DFT results

r²SCAN predicts that monoclinic GaAl₂N₂Sb in P2₁ has a formation enthalpy of -0.61 eV per atom.
BEEF-vdW gives monoclinic In₅Zn in C2/m (remark: doubtful: it includes the strain energy of another functional's geometry) a formation enthalpy of 0.09 eV per atom.
HSE predicts that hexagonal ZrNi₂Zn₃ in P6/mmm (remark: doubtful: it includes the strain energy of another functional's geometry) has a formation enthalpy of -0.31 eV per atom.
r2SCAN+SOC gives orthorhombic In₄GaP₄Bi in Imm2 a formation enthalpy of -0.26 eV per atom.
SevenNet-l3i5 (machine-learned potential) gives monoclinic Sr₂SiS₄ in P2₁/m a formation enthalpy of -1.58 eV per atom.
GGA-PBEsol predicts that Sc3SiN in P4/mbm has a formation enthalpy of -1.25 eV per atom.
HSE predicts that YZn2AlSi in Imm2 has a formation enthalpy of -0.42 eV per atom.
GGA-PBEsol predicts that cubic V₃PdN in Pm-3m has a formation enthalpy of -0.73 eV per atom.
r2SCAN+D3(BJ)-ATM gives monoclinic Bi₂Ge₂O₇ in C2/m a formation enthalpy of -1.61 eV per atom.
PET-OMat-S (machine-learned potential) predicts that Y4FeRuNi2 in I4/mmm has a formation enthalpy of -0.22 eV per atom.
vdW-DF3-opt2 predicts that tetragonal Si₅Sn in I-4m2 has a formation enthalpy of 0.10 eV per atom.
HSE gives trigonal W₂Sn₂SSe₇ in P3m1 (remark: doubtful: it includes the strain energy of another functional's geometry) a formation enthalpy of -0.25 eV per atom.
rev-vdW-DF2 gives trigonal Ca₂SCl₂ in P-3m1 a formation enthalpy of -2.49 eV per atom.
r²SCAN predicts that rhombohedral CdBi₂HfO₆ in R3 has a formation enthalpy of -1.99 eV per atom.
LAK gives PdRh2Zn in I-4m2 (remark: doubtful: it includes the strain energy of another functional's geometry) a formation enthalpy of -0.16 eV per atom.
r2SCAN+SOC gives cubic ScZn₃ in Pm-3m a formation enthalpy of -0.27 eV per atom.
rev-vdW-DF2 predicts that tetragonal Cs₃Ag₂I in P4/mmm has a formation enthalpy of -0.58 eV per atom.
r²SCAN predicts that cubic Cs₂NaGaCl₆ in Fm-3m has a formation enthalpy of -1.91 eV per atom.
PET-OMat-S (machine-learned potential) predicts that tetragonal MgScRh in I4mm has a formation enthalpy of -0.59 eV per atom.
r2SCAN+SOC predicts that orthorhombic Hf₂Nb₂C₃N in Pmmm (remark: doubtful: it includes the strain energy of another functional's geometry) has a formation enthalpy of -1.10 eV per atom.
OFR2 predicts that orthorhombic V₂Pt₃Pd in Pmm2 has a formation enthalpy of -0.52 eV per atom.
r2SCAN+rVV10 gives K2AlO2F in P-3m1 (remark: doubtful: it includes the strain energy of another functional's geometry) a formation enthalpy of -2.68 eV per atom.
PET-OMat-S (machine-learned potential) predicts that PdIn3 in Cmcm has a formation enthalpy of -0.16 eV per atom.
HSE gives trigonal AuAgCl₆ in P312 (remark: doubtful: it includes the strain energy of another functional's geometry) a formation enthalpy of -0.13 eV per atom.